First-principles data

## Ibam SiSe2(110) on R3m InGaZnO4(11-20)
r²SCAN+rVV10 with HSE06 band edges results
VBM of SiSe$_{2}$ relative to InGaZnO$_{4}$: 0.492 eV
CBM of SiSe$_{2}$ relative to InGaZnO$_{4}$: 0.161 eV

## Fe(110)/NaCl(100) stack, lattice match 2
r²SCAN+rVV10 results
shortest interatomic distance across the interface: 2.83 angstrom
interface dipole (ID): 1.88 eV